Calculated properties

| formula | system | theory | remark | reaction energy of the ligand's uptake [eV] |
|---|---|---|---|---|
| fluorinated rutile SnO2(110) surface with F coverage of 9.3 nm⁻² | reaction Sn* + F* + Sn(acac)2(g) → Sn(acac)* + SnF(acac)(g) at a top Sn atom (originally bonded to 5 O and 1 F), 1.29 nm² cell | r2SCAN+rVV10 | not checked against measurements; sensitive to the slab's thickness | -0.19 |
| ZnF2(110) | reaction Zn(NMe2)* + F* + Ga(NMe2)3(g) → Zn(NMe2)2* + GaF(NMe2)2(g) at a top Zn atom (originally bonded to 5 F), 1.65 nm² cell | r2SCAN+rVV10 | not checked against measurements; a state may be metastable | 0.29 |
| amorphous AlF3 | reaction Al* + F* + H(Me2amd)(g) → Al(Me2amd)* + HF(g) (Me2amd = N,N'-dimethylacetamidinate) at a top Al atom (originally bonded to 5 F), 1.39 nm² cell | RPBE//r2SCAN+rVV10 | not checked against measurements; one site of one small amorphous model | 0.42 |
| (111) facet of CaF2 | reaction Ca* + F* + HCl(g) → CaCl* + HF(g) at a top Ca atom (originally bonded to 7 F), 1.52 nm² cell | RPBE//r2SCAN+rVV10 | not checked against measurements | 0.01 |
| (01-12) facet of InF3 | reaction InH2* + F* + H2(g) → InH3* + HF(g) at a top In atom (originally bonded to 6 F), 1.17 nm² cell | r2SCAN+rVV10 | not checked against measurements; a state may be metastable | 1.17 |
| (-111)-oriented β-ZrF4 surface | reaction Zr* + F* + SiI4(g) → ZrI* + SiFI3(g) at a top Zr atom (originally bonded to 6 F), 1.80 nm² cell | rev-vdW-DF2//r2SCAN+rVV10 | not checked against measurements | -0.06 |
| fluorinated m-ZrO2(-111) with 18.0 F/nm² | reaction Zr(Me2amd)* + F* + H(Me2amd)(g) → Zr(Me2amd)2* + HF(g) (Me2amd = N,N'-dimethylacetamidinate) at a top Zr atom (originally bonded to already come out onto the surface, 6.4 Å from its site, and has 6 F), in a rebuilt form of the surface, 1.33 nm² cell | r2SCAN+rVV10 | not checked against measurements; includes a rearrangement of the surface; the surface has many rebuilt forms, and lower ones may exist; the surface is metastable, as it has a lower form | -0.18 |
| amorphous HfO2 with 6.7 F per nm² | reaction HfBr2* + F* + SiBr4(g) → HfBr3* + SiFBr3(g) at a top Hf atom (originally bonded to 5 F and 1 O), 1.19 nm² cell | rev-vdW-DF2//r2SCAN+rVV10 | not checked against measurements; a state may be metastable; one patch of a glass that a learned potential made; the surface is metastable, as it has a lower form | -0.20 |